formula	space group	case	theory	remark	density of states within about 0.2 eV of the Fermi level [states/eV per atom]
NbIr₂ (001)	#141	6.0 Å thick film	r²SCAN	-	1.039
Rh₇Pt₂ (0001)	#162	6.6 Å thick film	mBEEF	-	1.704
V₅Se₄ (110)	#87	13.0 Å thick film	r²SCAN	-	0.688
Pd₂AgCu₃ (101)	#123	11.4 Å thick film	TM	-	0.307
Sc₆Ru₅Ag (001)	#71	20.2 Å thick film	WC	-	0.650
Ca5Ag4Zn	P4/mmm	(110) surface, 5.2 Å film	GGA-PBEsol	doubtful	0.819
Hf₄BiAsP₂	#187	-	HSE	-	0.183
CaRhBi2	P4/nmm	-	DFT-LDA	-	0.723